Calculated properties

rev-vdW-DF2 on r²SCAN+rVV10 geometries run on amorphous LaAlO₃ network, one He atom, most stable location in one simulation box, center-to-nearest-atom distance in undisturbed glass: 2.49 Å, shortest contact: He···O 2.57 Å (remark: not checked against measurements; a learned potential made the glass; a lower site may be missing) finished: ΔE_sol (free gas → dissolved state, negative if exothermic) = 0.26 eV
DD-PBE0 on r²SCAN geometries run on added Ti atom in a-HfO₂, Fermi level in the centre of the gap (remark: not checked against measurements; a learned potential made the glass) finished: q of the most stable charge state = 4 e